DFT results

According to DFT (PBE), Be3S4Se2Zn3 (Cm) ([001] axis strained uniaxially by +0.5%) has a cell volume per atom of 18.3 A^3/atom.